DFT results

one Mn atom on a free-standing graphene membrane with a H-terminated nanopore made by removing one six-membered ring, with 6 rim atoms bearing one H each, at its adsorption site | r²SCAN+rVV10 (remark: this method missed its lab check) | distance from the sheet's mid-plane: 1.75 Å
Sr₂Rh (space group Fm3̄m, cubic), r2SCAN lattice parameters and atomic positions | r²SCAN+SOC + Boltzmann transport with a constant mean free path (remark: not checked against measurements; the lattice has imaginary phonons at 295 K in one or more functionals) | transverse orbital magnetoresistance Δρ/ρ (averaged over three axes, with field times mean free path at 100 T nm): 0.37 % | transverse orbital magnetoresistance Δρ/ρ (averaged over three axes, with field times mean free path at 1000 T nm): 23 % | longitudinal orbital magnetoresistance Δρ/ρ (averaged over three axes, with field times mean free path at 100 T nm): 0.63 % | longitudinal orbital magnetoresistance Δρ/ρ (averaged over three axes, with field times mean free path at 1000 T nm): 28 %
MgO (space group Fm3̄m, cubic), [111] tensile deformation with full transverse and shear relaxation | DFT-r2SCAN | transverse strain (perpendicular to the load and to [1-10], at 15% tensile strain): -0.8 %
the (331) twin boundary in C54 TiSi2, with a the shortest axis and c the longest | DFT-PBEsol (remark: not checked against measurements) | work of separation: 3.54 J/m²